{"compound": "cubic lead hafnium oxide", "space_group": "#221", "system": "started as Pm-3m", "method": "GGA-PBEsol", "lattice constant a [Å]": 4.117, "density [g/cm³]": 10.32, "mean distance to the nearest neighbour [Å]": 2.229, "shortest distance from Pb to another atom [Å]": 2.911}
{"compound": "In2GaY2As", "space_group": "#38", "system": "at 1 GPa", "method": "CHGNet 0.3.0 (machine-learned potential)", "volume [Å³ per atom]": 23.4}